DFT results

When cleavage through a sheet of Ga on Si sites in the (111) plane of CoSi2 in Fm-3m (fluorite-type structure, 2.05 Ga per nm² or 1 per 4 primitive cells of the plane, neutral cell, cut between atomic planes 1.53 Å apart, with Si outermost on both sides) is calculated with PBEsol on rescaled r2SCAN geometries (remark: not checked against measurements), the change in rigid work of separation per Ga atom relative to the pure crystal is -0.42 eV, the maximum traction under rigid separation (estimated at the r2SCAN peak-traction opening) is 27.4 GPa and the relative change in maximum cleavage stress with respect to the pristine crystal, estimated at the separation where the r²SCAN traction peaks is -6.0 %.